1. K2SnSe3 (P-1), biaxially strained by -0.5% in the (001) plane: DFT-PBEsol (remark: without LO-TO splitting) highest zone-center phonon frequency 261 cm⁻¹
2. SrZn2GaSi (I4mm), [100] axis strained uniaxially by +2.4%: MACE-MPA-0 (machine-learned potential) (remark: without LO-TO splitting) highest zone-center phonon frequency 292 cm⁻¹
3. CaCuSi3 (I4mm): SevenNet-0 (machine-learned potential) (remark: without LO-TO splitting) highest zone-center phonon frequency 374 cm⁻¹
4. Cu2Al3 (P-3m1), +3.6% shear, axes [11-20] and [0001]: DFT-PBEsol (remark: without LO-TO splitting) highest zone-center phonon frequency 357 cm⁻¹
5. BeZn2STe2 (P63mc), biaxially strained by -3% in the (11-20) plane: DFT-PBEsol (remark: without LO-TO splitting) highest zone-center phonon frequency 605 cm⁻¹
6. Cs2SnBrCl3I2 (Fmm2), biaxially strained by +3% in the (100) plane: DFT-PBEsol (remark: without LO-TO splitting) highest zone-center phonon frequency 270 cm⁻¹
7. Na2MoOBr5 (I4mm): DFT-HSE06 (remark: not the ground state; without LO-TO splitting) highest zone-center phonon frequency 1034 cm⁻¹
8. LaH2I (R-3m): vdW-DF-cx (remark: without LO-TO splitting) highest zone-center phonon frequency 1057 cm⁻¹
9. K2Na2MgZn3P4 (Fmm2), [100] axis strained uniaxially by +3%: MACE-MPA-0 (machine-learned potential) (remark: without LO-TO splitting) highest zone-center phonon frequency 309 cm⁻¹
10. Cs2NaZnF6 (Fm-3m): vdW-DF-C09 (remark: without LO-TO splitting) highest zone-center phonon frequency 374 cm⁻¹
11. BeCd2Zn2Se5 (Imm2): DFT-r2SCAN (remark: without LO-TO splitting) highest zone-center phonon frequency 483 cm⁻¹
12. NaAgPtCl6 (P312): DFT-HSE06 (remark: without LO-TO splitting) highest zone-center phonon frequency 343 cm⁻¹
13. Ta4Cu (Fmmm): EAM (force field) (remark: doubtful: it relaxed to a cell whose proportions differ from the given one's by over 8%; without LO-TO splitting) highest zone-center phonon frequency 193 cm⁻¹
14. Ca2Au2AsP (P3m1), +3.6% shear, axes [0001] and [11-20]: DFT-PBEsol (remark: without LO-TO splitting) highest zone-center phonon frequency 225 cm⁻¹
15. Be2Zn3S3Se2 (R3m): PET-OMat-S (machine-learned potential) (remark: without LO-TO splitting) highest zone-center phonon frequency 582 cm⁻¹
16. GeBi2SeTe3 (R3m): DFT (LDA) (remark: without LO-TO splitting) highest zone-center phonon frequency 177 cm⁻¹
17. In2Al5As6Sb (R3m), -2.25% biaxial strain in the (0001) plane, other dimensions held: DFT-PBEsol (remark: without LO-TO splitting) highest zone-center phonon frequency 378 cm⁻¹
18. Pt3Si2 (R-3m), on the lattice of Co3Si2: MACE-MPA-0 (machine-learned potential) (remark: without LO-TO splitting) highest zone-center phonon frequency 693 cm⁻¹
19. MgAl2TiO6 (R3), [0001] axis strained uniaxially by -1.2%: MACE-MPA-0 (machine-learned potential) (remark: without LO-TO splitting) highest zone-center phonon frequency 708 cm⁻¹
20. GaAl2NP2 (Imm2), under an applied pressure of 1.5 GPa: DFT-r2SCAN (remark: without LO-TO splitting) highest zone-center phonon frequency 719 cm⁻¹
21. full-Heusler TaFe2Al (Fm-3m), under an applied pressure of 16 GPa: DFT-r2SCAN (remark: without LO-TO splitting) highest zone-center phonon frequency 383 cm⁻¹
22. Mg3BN3 (magnesium boron nitride) (P4/mmm), under an applied pressure of 15 GPa: DFT-PBEsol (remark: without LO-TO splitting) highest zone-center phonon frequency 1823 cm⁻¹
23. BaPtSe (P63/mmc): DFT-r2SCAN (remark: without LO-TO splitting) highest zone-center phonon frequency 123 cm⁻¹
24. CaO2 (calcium peroxide) (Pna21): DFT-PBEsol (remark: without LO-TO splitting) highest zone-center phonon frequency 884 cm⁻¹
25. Lu2Ti2O7 (lutetium titanate) (C2/m), [001] axis strained uniaxially by +3%: PET-OMat-S (machine-learned potential) (remark: without LO-TO splitting) highest zone-center phonon frequency 822 cm⁻¹
26. WCoPt (Imm2), [010] axis strained uniaxially by -1%: PET-OMat-S (machine-learned potential) (remark: without LO-TO splitting) highest zone-center phonon frequency 212 cm⁻¹
27. ordered Ge0.6Si0.4 (Imm2): DFT-r2SCAN (remark: without LO-TO splitting) highest zone-center phonon frequency 476 cm⁻¹
28. HfZr2O (Cmmm): MACE-MPA-0 (machine-learned potential) (remark: without LO-TO splitting) highest zone-center phonon frequency 419 cm⁻¹
29. HfNiSi2 (P4/nmm): PET-OMat-S (machine-learned potential) (remark: without LO-TO splitting) highest zone-center phonon frequency 378 cm⁻¹
30. Pb2SnI6 (R-3m): r²SCAN+rVV10 (remark: without LO-TO splitting) highest zone-center phonon frequency 144 cm⁻¹
31. CoPt2Pd2 (I4mm): SevenNet-l3i5 (machine-learned potential) (remark: without LO-TO splitting) highest zone-center phonon frequency 236 cm⁻¹
32. TaRu2In (Fm-3m): MACE-MPA-0 (machine-learned potential) (remark: without LO-TO splitting) highest zone-center phonon frequency 231 cm⁻¹